Computed values

Formula	Case	Theory	Remark	Vacuum level at the polarization's positive face minus that at its negative face [eV]
isolated slab with 2 metal-atom layers built from bulk ferroelectric Pca21 HfO2 in the (001) orientation	polar axis: c, adsorbed H2O: 2 per face, cell area: 26 Å²	HSE06 on r2SCAN+rVV10 geometries	not checked against measurements; it may have no barrier to the lower form; sensitive to the arrangement of H; only metastable	-0.43